DFT results

Compound  Case  Theory  Remark  μ_Co (Hirshfeld) [μ_B]  Total spin moment M_tot [μ_B]
single Co atom on freestanding 1T-HfSe2 monolayer with one Se vacancy in the top Se layer  initial adsorption site, atom arriving from below  r²SCAN+rVV10  the spin state depends on the k-mesh  0.72  1